Q: What does r²SCAN+rVV10 give for HgIn4Te2Se [P2/m]?
A: The C11 is 64.2 GPa, the C12 is 32.7 GPa, the C13 is 39.3 GPa, the C22 is 59.0 GPa, the C23 is 40.7 GPa and the C33 is 63.4 GPa.

Q: What does r²SCAN give for Rh₂InGa [No. 123]?
A: The C11 is 308 GPa, the C12 is 103 GPa, the C13 is 157 GPa, the C33 is 242 GPa, the C44 is 84.8 GPa and the C66 is 72.5 GPa.